Calculations on Si: the Si(001) surface with 1 B and 4 Cl added, structure 3de7f1 with PBEsol yield an energy relative to the starting structure of -0.03 eV.

With PBEsol, we obtain for a monoclinic HfO2 supercell with 1 additional C, 2 additional N and 2 missing O (model 717642) an energy relative to the starting structure of -4.13 eV.

Calculations on GaN: GaN with 1 C, 1 Mg and 1 H added, and 1 Ga and 2 N removed, structure 5ac0a4 with DFT-r2SCAN yield an energy relative to the starting structure of -0.58 eV.